{"compound": "1T-TiSe2", "space_group": "P-3m1", "method": "PET-OMat-S (machine-learned potential)", "remark": "doubtful: it includes the strain energy of another functional's geometry", "E_f [eV/atom]": -1.08}